Computed values

## the gas-phase ion-pair formation e⁻ + OEt → MeCHO⁺ + H⁻ + e⁻, parent molecule: ethoxyl radical
B2GP-PLYP-D3(BJ)//ωB97X-D3(BJ) results
remark: not checked against measurements; a structure keeps a stray imaginary mode
thermochemical threshold energy at 0 K: 10.28 eV

## amorphous HfO2 with 6.7 OH per nm², reaction O-H* + Ru(EtCp)2 → O-Ru(EtCp)* + EtCpH (Ru(EtCp)2 = bis(ethylcyclopentadienyl)ruthenium) at a full inhibitor layer of bis(dimethylamino)dimethylsilane (bound by SiMe2(NMe2)2 + H* → SiC4H12N* + C2H7N; 1.7 per nm²), 1.19 nm² cell
HSE06-D3(BJ)//r²SCAN+rVV10 results
remark: not checked against measurements; a surface atom is drawn up, over an unknown barrier; an unconfirmed saddle; one patch of a glass that a learned potential made
transition-state energy (relative to the separated reactants): 3.18 eV
activation barrier (from the adsorbed state): 4.08 eV
shift of the transition-state energy by the inhibitor (inhibited less uninhibited surface, each at its best site): 2.45 eV

## layered hexagonal (held flat) Al0.67Sc0.33N with compensating vacancies on 4.17% of the cation sites and compensating vacancies on 4.17% of the N sites, relaxed lattice parameters and positions (zero stress), one Al30Sc16N46 SQS, no configurational averaging
r²SCAN+rVV10 results
volume per cation site: 21.89 Å³
c/a ratio: 1.243

## NO on Si(100)-(2×1) with each dimer atom capped by a single H, non-dissociative adsorption, θ = 0.85 nm⁻²
rev-vdW-DF2//r²SCAN+rVV10 results
remark: not checked against measurements; at best metastable, as a reacted form is lower in r2SCAN+rVV10
adsorption energy (negative if bound): -0.20 eV

## 3C-carborundum in F-43m, #216, Ga_{Si}, global-minimum configuration found for each charge state
DD-r²SCAN results
remark: not checked against measurements
lowest principal value of the elastic dipole (positive if it expands the crystal) (charge 0): 2.1 eV
middle principal value of the elastic dipole (positive if it expands the crystal) (charge 0): 8.7 eV
highest principal value of the elastic dipole (positive if it expands the crystal) (charge 0): 8.7 eV

## AlMe2Cl adsorbed on amorphous Ta2O5 with 4.7 OH per nm², coverage 0.79 per nm², intact
rev-vdW-DF2//r²SCAN+rVV10 results
remark: not checked against measurements; one small patch, and a learned potential made the glass; counts from the monomer, though the vapour can be largely dimers; the surface is metastable, as it has a lower form
adsorption energy (negative if bound): -1.86 eV

## gas-phase reaction Te(vinyl)2 → Te(vinyl) + vinyl
PBE0-D3(BJ) results
remark: not checked against measurements
bond dissociation enthalpy at 298 K: 254.2 kJ/mol
reaction entropy at 298 K and 1 bar: 168 J/(mol K)

## alpha-trisilicon tetranitride, O_{N}, 6c site, 3-fold coordinated by silicon, average site–Si distance 1.73 Å
HSE results
distance from the O atom to its nearest neighbour, Si (charge -1): 1.64 Å
displacement of the O atom from the lattice site (charge -1): 0.20 Å

## adsorbate-free Cu (111) facet, O atom (bonded to H and C, and to Cu of the surface) of intact adsorbed EtOH, at a coverage of 1.14/nm²
RPBE ΔSCF on r²SCAN+rVV10 geometries results
core-level O 1s binding energy (from the Fermi level, calibrated to one measured line): 533.06 eV

## amorphous SiO2 with 4.1 OH/nm², reaction O-H* + Hf(NMe2)4 → O-Hf(NMe2)3* + HNMe2 (Hf(NMe2)4 = tetrakis(dimethylamido)hafnium) at a full inhibitor layer of acetic acid (bound by AcOH + OH* → C2H3O2* + H2O; 3.4 per nm²), 1.45 nm² slab cell, gas phase at 10 Pa
transition-state theory on ωB97M-V//r²SCAN+rVV10 results
remark: not checked against measurements; from a constrained structure, not a true saddle; one patch of a glass that a learned potential made; the slab has a lower form; with estimated vibrations
log10 of the rate constant of the reaction from the adsorbed state in s⁻¹ (250 °C): 1.9

## amorphous In-Ga-Zn oxide (In:Ga:Zn = 3:2:1), In atom (bonded to 5 O at 2.07 to 2.18 Å) (the lower in coupling of 2 such), defect-free, quenched sample 1
r²SCAN results
remark: such values missed their lab check, which had only other elements; a learned potential made the glass
quadrupole coupling C_Q of ¹¹⁵In: 176 MHz
field-gradient asymmetry η: 0.40

## organosilicate glass (SiCOH) with one methyl group to each Si (modelled as Si22C22O33H66), one CO molecule, at one cell's bottleneck, centred 1.36 Å from the nearest atom of the undisturbed glass, closest contact C to H 2.55 Å
r²SCAN+rVV10 results
remark: the glass is a bond-switching model; a lower path may be missing; the top is approximate, as no saddle converged
length of the hop over the barrier: 4.7 Å
largest net move of an atom of the glass in the hop over the barrier: 2.4 Å
barrier of that single hop from its shallower side (at coarser settings): 0.06 eV
barrier of that single hop from its deeper side (at coarser settings): 0.38 eV

## BH3(ads) → BH2(ads) + H(ads) on Rh(111) at a B precoverage of 23.8 nm⁻², slab cell with a surface area of 1.01 nm²
r²SCAN+rVV10//rev-vdW-DF2 results
remark: the same calculation in rev-vdW-DF2 missed its lab check on clean surfaces' barriers; the layer has a lower arrangement that the search missed; the surface itself rearranges; counts from the reactant's rearranged layer; the top may be too high, as its layer is in a higher form than the reactant's; the slab's lower magnetic state isn't used
energy of the transition state relative to the gas-phase reactant: -2.06 eV
energy of the transition state less that on the clean surface, both relative to the gas: 0.88 eV

## cubic yttrium(III) oxide in Ia-3, #206, V_{Y}, charge +1, spin 1, on the Y site with 6 O at a mean 2.28 Å, about C1 symmetry, nucleus: Y with 6 O at 2.21 to 2.33 Å, 2.28 Å from the atom with the most spin
PBEsol on HSE06 geometries results
remark: the state is in doubt
net spin on the atom (in its Voronoi cell): -0.010 electrons

## reaction 5/2 Mo(s) + HCHO(g) → Mo2C(s) + 1/2 MoO2(s) + H2(g)
rev-vdW-DF2 results
remark: not checked against measurements
electronic reaction energy: -2.58 eV
reaction free energy with each gas at 1 bar (200 °C): -2.44 eV
reaction free energy with each gas at 1 bar (300 °C): -2.37 eV
reaction free energy with each gas at 1 bar (400 °C): -2.32 eV

## bare (0001) face of ruthenium, bis(ethylcyclopentadienyl)ruthenium adsorbed on a full inhibitor layer of trimethoxy(propyl)silane (bound by Si(nPr)(OMe)3 → SiC6H15O3* + ½ H2; 1.9 per nm²), in-plane cell area 1.57 nm²
transition-state theory on r²SCAN+rVV10 results
remark: not checked against measurements; with estimated vibrations
Arrhenius activation energy of molecular desorption (250 °C): 0.74 eV
log10 of the prefactor of molecular desorption in s⁻¹ (250 °C): 18.2
log10 of the rate constant of molecular desorption in s⁻¹ (150 °C): 9.4
log10 of the rate constant of molecular desorption in s⁻¹ (250 °C): 11.1
log10 of the rate constant of molecular desorption in s⁻¹ (350 °C): 12.2

## O vacancy near the interface of the (001) face of monoclinic HfO2 on amorphous SiO2, at a depth of 3.5 Å in amorphous SiO2 from interface 2, 2-fold coordinated by Si
HSE results
remark: one site in one model
net spin moment (charge state 0): 0.00 μB
shortest distance across the vacancy, Si-Si (charge state 0): 2.30 Å

## HfCl2(OH)2⁻(g) → HfCl2(OH)⁻(g) + OH(g)
ωB97M-V//ωB97X-D3(BJ) results
remark: not checked against measurements
dissociation energy at 0 K: 4.90 eV

## substrate-free ZrO2 film 3 cation layers thick, cut parallel to the (100) plane of the tetragonal P42/nmc crystal, 3.6 x 3.6 x 5.2 Å reference cell for hkl, uncovered surfaces
r²SCAN+rVV10 results
remark: not checked against measurements; the film left that phase as it relaxed, and what it became depends on the search
mean bond length in cation layer 1 (counted from the face with the higher vacuum level): 2.052 Å
mean bond length in cation layer 2 (counted from the face with the higher vacuum level): 2.085 Å
mean bond length in cation layer 3 (counted from the face with the higher vacuum level): 2.044 Å

## O solute at the Σ5 (210)[001] STGB in bcc Mo, interstitial occupancy, solute areal density of 1.13×10¹⁴ cm⁻²
LAK + Landauer transport results
remark: the same calculation in r2SCAN missed its lab check on pure metals' clean boundaries; may not be converged
specific resistance added to the clean boundary's: -0.017 fΩ m²
specific resistance: 0.974 fΩ m²
mean electron reflection probability: 53.2 %
Landauer conductance per area: 0.5459 ×10¹⁵ S/m²

## amorphous indium gallium zinc oxide with an atomic ratio of In:Ga:Zn = 1:3:6, O atom (neighbours Zn at 1.82 Å (which has 4 O), Zn at 1.89 Å (4 O), Zn at 1.91 Å (4 O); 2.63 Å from the defect) at an O vacancy (charge +2; the missing O was bonded to 1 Ga and 2 Zn; nearest metals Zn at 1.9 Å, Ga at 2.4 Å, Zn at 2.5 Å, Ga at 2.8 Å and Zn at 3.6 Å)
r²SCAN results
remark: not checked against measurements; a learned potential made the glass; without the cell's charged background, about 0.2 eV higher per unit of positive charge; with the core hole its sign may differ
initial-state O 1s binding-energy shift (relative to its element's mean in the defect-free film): -0.80 eV
initial-state O 1s binding-energy shift (relative to the same atom without the defect): -0.86 eV

## Ge(100)-2×1 with the dangling bond of every dimer atom saturated by one Cl, etch step (*Ge)2(*GeCl)GeCl + H2O(g) → (*Ge)2(*GeCl)Ge(OH) + HCl(g) (H2O replacing Cl), A_cell = 1.28 nm²
HSE06-D3(BJ)//r²SCAN+rVV10 with a CCSD(T) cluster correction results
remark: r2SCAN+rVV10 missed its lab check on barriers
activation barrier (from the adsorbed state): 0.97 eV
transition-state energy (relative to the separated reactants): 0.48 eV
reverse barrier (from the adsorbed products): 0.10 eV
overall barrier (largest rise from any state to a later one, desorption included): 1.05 eV

## gas-phase ion-pair formation e⁻ + AlCl(NHtBu) → AlCl⁻ + NHtBu⁺ (rearranged) + e⁻
PBE0-D3(BJ)//ωB97X-D3(BJ) results
remark: not checked against measurements
thermochemical threshold energy at 0 K: 6.94 eV

## F on O's site in amorphous In-Ga oxide (In:Ga = 1:5), at an O site originally bonded to Ga at 1.83 Å, Ga at 1.95 Å, Ga at 1.95 Å
HSE results
remark: a learned potential made the glass; not checked against measurements; one site in one model
reaction energy of filling the O vacancy (negative if favourable) (from ½F2, charge 0 when empty and +1 when filled, Fermi level at the conduction band minimum): -4.82 eV
reaction energy of filling the O vacancy (negative if favourable) (from ½F2, charge +2 when empty and +1 when filled, Fermi level at the conduction band minimum): -4.82 eV

## dissociation of CH2NH* into CHNH* and H* on N-terminated ε-TaN(10-11)
rev-vdW-DF2 results
remark: not checked against measurements
reaction energy (each species adsorbed separately): -0.63 eV

## polar o-phase (Pca21) ZrO2(001) with WSi2(110) top and bottom contacts shorted together, 8 cation planes thick, tetragonal WSi2 strained to fit the film, abrupt single-domain model, polarization counted from cubic fluorite, planes counted from the interface that the polarization points away from
r²SCAN+rVV10 results
remark: not checked against measurements; the electrode is strained by up to 7.2%
density of states at the Fermi level in cation plane 1: 0.048 per eV per cation
density of states at the Fermi level in cation plane 2: 0.0025 per eV per cation
density of states at the Fermi level in cation plane 3: 0.00015 per eV per cation
density of states at the Fermi level in cation plane 4: 1.3e-05 per eV per cation
density of states at the Fermi level in cation plane 5: 2.9e-05 per eV per cation
density of states at the Fermi level in cation plane 6: 0.00038 per eV per cation

## B20 cobalt monosilicide in P2_13, #198, Cu_{Co}
GGA-PBEsol results
remark: not checked against measurements
lowest principal value of the elastic dipole (positive if it expands the crystal): 3.1 eV
middle principal value of the elastic dipole (positive if it expands the crystal): 3.1 eV
highest principal value of the elastic dipole (positive if it expands the crystal): 5.2 eV

## am-InGaZnO4, O atom (neighbours Zn at 1.92 Å (which has 4 O), Ga at 1.94 Å (4 O), Zn at 1.96 Å (4 O); 2.64 Å from the defect) at an O vacancy holding one H (charge -1; as H on metal; the missing O was bonded to 2 Ga and 1 Zn; nearest metals Ga at 1.9 Å, Zn at 2.1 Å, Ga at 2.7 Å, Ga at 3.1 Å and Zn at 3.4 Å)
LAK ΔSCF on r²SCAN geometries results
remark: not checked against measurements; a learned potential made the glass; it may ionize in a larger cell; metals trap two of the electrons, and in HSE06 such forms are almost never as stable as charge +1; without the cell's charged background, about 0.2 eV higher per unit of positive charge
core-level O 1s binding-energy shift (relative to its element's mean in the defect-free film): -1.14 eV

## gas-phase reaction HfI4 + Si(OH)(OSiH3)3 → Hf(OSi(OSiH3)3)I3 + HI, second reactant: a molecular model of a lone silanol; surface modeled: silica
ωB97M-V//ωB97X-D3(BJ) results
remark: not checked against measurements; another of the model's groups binds in the highest saddle, which may lie too low
activation enthalpy at 298 K (from separated reactants, singlet path): -23.6 kJ/mol

## unsupported (-101) nanosheet comprising 8 cationic layers of m-Hf0.5Zr0.5O2 (P21/c), alternating Hf and Zr planes, 3 HF adsorbed per 35 Å² cell on each surface
PBEsol on r²SCAN+rVV10 geometries results
remark: not checked against measurements
surface energy (mean of both faces, relative to the crystal and free HF at 0 K): -1.0 J/m2
energy relative to the bulk monoclinic (P21/c) phase and free HF at 0 K: -260.0 meV per cation
energy change from the bare film (per HF taken up, negative if favorable): -1.716 eV

## Al2O3/SiO2 on Si(001), O atom (bonded to 2 Si at 1.62 to 1.64 Å with an angle of 117°; 2.5 Å into the amorphous SiO2 from the Si/SiO2 interface at the channel's lower face) in a stack
HSE06 ΔSCF results
remark: atoms' shifts narrowly missed their lab check; one small model of the interface
core-level O 1s binding-energy shift (relative to the mean line inside the amorphous SiO2 on the channel's upper face): 0.11 eV

## AlMe2Cl adsorbed on hydroxylated hexagonal La2O3(0001), with 10.0 OH per nm², coverage 0.83 per nm², intact
r²SCAN+rVV10 results
remark: one of several forms of this termination; the surface is metastable, as it has a lower form
net Bader charge on the adsorbate: 0.01 e
vacuum level shift on adsorption: 0.89 eV